Calculated properties

r²SCAN+U run on Sr16CuNi15O48 [P-1] finished: heat of formation = -1.84 eV/atom
r²SCAN+U run on CaBiCrO5 [Pbca] finished: heat of formation = -2.17 eV/atom
r²SCAN+rVV10 run on Cd3BeSe4 [P-43m] finished: heat of formation = -0.74 eV/atom
r²SCAN+rVV10 run on HgCdSeS [R3m] finished: heat of formation = -0.48 eV/atom
DFT (r2SCAN) run on Cu3AsO4 [I-42m] finished: heat of formation = -0.72 eV/atom
DFT (r2SCAN) run on ReNi2 [Immm] finished: heat of formation = 0.01 eV/atom
DFT (r2SCAN) run on Tl2HgSnSe4 [I-42m] finished: heat of formation = -0.44 eV/atom
r²SCAN+rVV10 run on CuHgInTe3 [C222_1] finished: heat of formation = -0.27 eV/atom
DFT (r2SCAN) run on RbInMo2O8 [P-3m1] finished: heat of formation = -2.14 eV/atom
r²SCAN+U run on In7GeV8O28 [P1] finished: heat of formation = -2.17 eV/atom
r²SCAN+rVV10 run on LiSbTe2 [R-3m] finished: heat of formation = -0.50 eV/atom
DFT (r2SCAN) run on InWO4 [P-1] finished: heat of formation = -2.06 eV/atom
r²SCAN+rVV10 run on Na6Fe(SO4)4 [P21/c] finished: heat of formation = -1.91 eV/atom
r²SCAN+rVV10 run on Ga4S3 [Pnnm] finished: heat of formation = -0.56 eV/atom
DFT (r2SCAN) run on Sr3MgIrO6 [R-3c] finished: heat of formation = -2.50 eV/atom
DFT (r2SCAN) run on TiNb3Ni12 [Pmm2] finished: heat of formation = -0.31 eV/atom
DFT (r2SCAN) run on NaBaRhH6 [F-43m] finished: heat of formation = -0.56 eV/atom
DFT (r2SCAN) run on AgBe8Sn3Si4As16 [I-4] finished: heat of formation = -0.20 eV/atom
DFT (r2SCAN) run on Y2GeAs [Cmcm] finished: heat of formation = -1.38 eV/atom
optB86b-vdW run on TaNb2Te6 [C2/m] finished: heat of formation = -0.42 eV/atom
DFT (r2SCAN) run on MgAl2S4 [Fd-3m] finished: heat of formation = -1.39 eV/atom
DFT (r2SCAN) run on PuHgBi2 [P4/nmm] finished: heat of formation = -0.39 eV/atom
DFT (r2SCAN) run on TbNiZn [P-62m] finished: heat of formation = -0.45 eV/atom
DFT (r2SCAN) run on Ag4CuIr3(SO4)8 [P-1] finished: heat of formation = -1.10 eV/atom